First-principles data

When Sb (Pm-3m) (at 2 GPa) is calculated with PBEsol, the average Fermi velocity is 16.33 10⁵ m/s.

We ran optB88-vdW on AuBiO$_2$ (P4mm, no. 99) (on the lattice of AgBiO2) and found that its average Fermi velocity is 2.253 10⁵ m/s.

We ran rev-vdW-DF2 on GaAlNAs (R3m, no. 160) (on the lattice of GaAlNSb) (remark: doubtful) and found that its average Fermi velocity is 7.954 10⁵ m/s.

We ran r2SCAN+rVV10 on cuprous aluminate (P4/mmm, no. 123) and found that its average Fermi velocity is 1.783 10⁵ m/s.

We ran PBE on ordered Zr$_{0.5}$Ti$_{0.5}$Si (Cmmm, no. 65) (remark: doubtful) and found that its average Fermi velocity is 3.601 10⁵ m/s.

When ordered Zr$_{0.5}$Ti$_{0.5}$Ge (R$\bar{3}$m, no. 166) (-1.6% uniaxial strain along [0001]) is calculated with revTPSS (remark: doubtful), the average Fermi velocity is 4.129 10⁵ m/s.

We ran PBEsol on LaIn$_3$ (Pm$\bar{3}$m, no. 221) (remark: doubtful) and found that its average Fermi velocity is 5.814 10⁵ m/s.

We ran LDA on AsAlNSb (P3m1, no. 156) (remark: doubtful) and found that its average Fermi velocity is 5.665 10⁵ m/s.

When MgRuP$_2$ (R3m, no. 160) is calculated with rSCAN, the average Fermi velocity is 3.585 10⁵ m/s.

When hcp cobalt (+1.6% biaxial strain in the (0001) plane, other dimensions held) is calculated with PBEsol (remark: doubtful), the average Fermi velocity is 3.434 10⁵ m/s and the E$_{strain}$ is 9.640 meV/atom.

When NbP (P63/mmc) (started as NiAs type) is calculated with PBE (remark: doubtful), the average Fermi velocity is 2.939 10⁵ m/s.

We ran SCAN on NiAs-type AlAs (P63/mmc) (at 4 GPa) (remark: doubtful) and found that its average Fermi velocity is 6.975 10⁵ m/s.

We ran WC on IrRhAl (Pmmm, no. 47) and found that its average Fermi velocity is 4.026 10⁵ m/s.

We ran PBEsol on EuPdCdCu (F$\bar{4}$3m, no. 216) and found that its average Fermi velocity is 2.446 10⁵ m/s and its largest local magnetic moment (spin contribution) is 6.441 μB.

We ran PW91 on CoAgZn$_2$ (P4/mmm, no. 123) (+1% biaxial strain in the (001) plane) and found that its average Fermi velocity is 4.985 10⁵ m/s.

We ran PW91 on L12 Ni$_3$Mn (remark: doubtful) and found that its average Fermi velocity is 2.446 10⁵ m/s.